First-principles data

Formula & Method & Result \\
\hline
Al in Si(001) under Br at Δμ = −0.7 eV & r²SCAN & surface energy 1.05 J/m²; mean surface stress 0.0473 N/m; distance to a phase boundary 0.36 eV; segregation energy -0.822 eV \\
silicon in germanium (001) strained by −3% and exposed to antimony at Δμ = −0.12 eV & r²SCAN & surface energy 0.362 J/m²; distance to a phase boundary 0.66 eV; segregation energy 0.0420 eV \\